DFT results

* ZrCaSeO$_6$ (space group P312), -0.8% equibiaxial strain in (11-20): r²SCAN (remark: doubtful) hole effective mass m$_h$* harmonically averaged over directions 6.216 m0
* Mg$_2$Ge$_3$ZnO$_6$ (space group Pm): LDA hole effective mass m$_h$* harmonically averaged over directions 1.202 m0
* C$_{30}$H$_{20}$OS (space group P-1): rVV10 (remark: doubtful) hole effective mass m$_h$* harmonically averaged over directions 3.051 m0
* RhLiCs$_2$F$_6$ (space group Fm-3m): LDA (remark: doubtful) hole effective mass m$_h$* harmonically averaged over directions 7.232 m0
* In2AlPAs2 (space group Pm): LDA (remark: doubtful: the gap is so narrow that the bands may be inverted) hole effective mass m$_h$* harmonically averaged over directions 0.061 m0
* Na$_2$FeC$_5$N$_6$H$_4$O$_3$ (space group Pnnm), biaxially strained by -3% in the (001) plane, cell otherwise fixed: r²SCAN (remark: doubtful) hole effective mass m$_h$* harmonically averaged over directions 5.264 m0
* NaCaPbNbO6 (space group F-43m), on the lattice of NaSrPbNbO6: rev-vdW-DF2 (remark: doubtful) hole effective mass m$_h$* harmonically averaged over directions 1.479 m0
* Hg$_8$S$_6$TeSe (space group Pm): mBJ hole effective mass m$_h$* harmonically averaged over directions 0.196 m0